{"formula": "C1 Cu1 Fe1 La2", "sg": "P4/mmm", "xc": "r²SCAN", "Drude plasma energy ħΩ_p [eV]": 2.38, "√⟨v_F²⟩ [×10⁵ m/s]": 2.86, "electrical resistivity times electron MFP [×10⁻¹⁶ Ω m²]": 28.2, "lowest Drude plasma frequency [eV]": 2.37, "largest intraband plasma frequency [eV]": 2.40, "resistivity–mean free path product along the best axis [×10⁻¹⁶ Ω m²]": 26.2}
{"formula": "Li4CoCrO6", "sg": "C2", "xc": "HSE06", "calculated VBM–CBM gap [eV]": 2.36}
{"formula": "HfRuZn11", "sg": "C2/m", "xc": "r²SCAN", "Im ε_inter at ħω = 0.5 eV": 93, "Im ε_inter at ħω = 0.75 eV": 65, "Im ε_inter at ħω = 1 eV": 47, "Im ε_inter at ħω = 1.25 eV": 36, "Im ε_inter at ħω = 1.5 eV": 28, "Im ε_inter at ħω = 2 eV": 22}
{"formula": "Ge2 Ir1 Se2 Te2", "sg": "C2/m", "xc": "r²SCAN+rVV10", "avg. Im ε_inter for λ from 800 to 2500 nm": 12}